Simulation summary

Task: estimate the HSE06 ΔSCF on r²SCAN+rVV10 geometries result for an N atom (in CH5AlN; bonded to 2 H and Al; accepting an H bond from O) of the adsorbed product of the step O-AlMe2* + NH3 → O-AlMe(NH2)* + CH4 (earlier: AlMe3 monomer binds at O-H and loses Me as CH4) on silanol-terminated SiO2 (α-cristobalite, (101) face) with 4.9 single ≡Si–OH sites per nm² (coverage 0.61 per nm²) (remark: not checked against measurements; the product may have lower forms).
Answer: E_B(N 1s) − E_B(N 1s of N bonded to 3 H in gas-phase NH3) -1.55 eV